Simulation summary

Q: What does optPBE-vdW give for In substituting for Zn in FrZnAs in P63/mmc (1 in 8)?
A: The computed gap between the highest occupied and lowest unoccupied levels is 0.000 eV.

Q: What does HSE06 give for Cl substituting for O (site 2 of 2) in Y3VO6 in R-3 (1 in 24)?
A: The computed gap between the highest occupied and lowest unoccupied levels is 1.414 eV, the total spin moment ms of the cell is 9 μB and the maximum spin magnetic moment on a single atom is 2.327 μB.

Task: estimate the HSE06 result for Hg6S2Se3Te in P-4m2.
Answer: computed gap between the highest occupied and lowest unoccupied levels 0.000 eV

Task: estimate the HSE06 result for a neutral tellurium vacancy (next to 1 Mn and 5 Sn) in MnSn₄Te₅ in I4, no. 79 (30 atoms/cell) (remark: not the ground state; doubtful: the moment doesn't fit the electron count, so bands are partly filled on this k-mesh).
Answer: computed gap between the highest occupied and lowest unoccupied levels 0.000 eV, total spin moment ms of the cell 13.75 μB and maximum spin magnetic moment on a single atom 4.622 μB

Task: estimate the HSE06 result for an ultrathin sheet of Cu₂MoCl₆.
Answer: computed gap between the highest occupied and lowest unoccupied levels 0.772 eV and maximum spin magnetic moment on a single atom 1.604 μB

Q: What does r²SCAN+D3(BJ)-ATM give for a substitutional arsenic impurity at the bismuth site in In₂PBi in I-42d, no. 122 (1 out of 8) (remark: doubtful: the k-points may have missed a band edge, or a crossing of bands)?
A: The computed gap between the highest occupied and lowest unoccupied levels is 0.022 eV.

Task: estimate the RS-DDH result for a substitutional silver impurity at the lead site in litharge (PbO) (dopant: Ag, 12.5%).
Answer: computed gap between the highest occupied and lowest unoccupied levels 1.596 eV, total spin moment ms of the cell 1 μB and maximum spin magnetic moment on a single atom 0.414 μB

Task: estimate the LDA result for a neutral Al-on-P antisite (site 5 of 6) in In6AlP6Sb in R3m (42-atom cell) (remark: doubtful: the moment doesn't fit the electron count, so bands are partly filled on this k-mesh).
Answer: computed gap between the highest occupied and lowest unoccupied levels 0.000 eV